Computed values

We ran r²SCAN on trigonal TlRbS in P3m1 and found that its cell length a is 4.335 angstrom, its c is 6.364 angstrom, its mass density is 5.162 g/cm³, its average nearest-neighbour interatomic distance is 2.985 angstrom and its avg. distance from Rb to its 3 NNs is 3.200 angstrom.

When trigonal AlAsSnSe in P3m1 is calculated with HSE06+D3, the V/N is 27.5 Å³ per atom.

When LiCu2SbS4 in I-4 is calculated with r²SCAN, the lowest q = 0 optical phonon frequency ν_opt (minus sign if imaginary) is 75.18 cm^-1.

We ran r²SCAN on tetragonal AuK5O2Se in P4/mmm and found that its V/N is 28.2 Å³ per atom.

We ran HSE on orthorhombic MoMg3P4 in Pmn21 ([100] axis strained uniaxially by +0.5%) (remark: without LO-TO splitting) and found that its ω_max(Γ) is 436 cm^-1.

When orthorhombic GaCu5 in Cmmm is calculated with r²SCAN, the V/N is 11.9 Å³ per atom.

When trigonal MnBaCs2Br6 in P-3m1 (same cell size and shape as Cs2SrMnBr6) is calculated with DFT-LDA, the maximum spin magnetic moment on a single atom is 4.591 μB.

We ran PBEsol+DMFT on orthorhombic Al3CuRh2 in Cmmm and found that its long-time d-shell moment in the paramagnet (maximum over sites) is 0.054 μB, its highest instantaneous on-site magnetic moment of the d electrons is 1.100 μB and its quasiparticle mass enhancement is 1.055.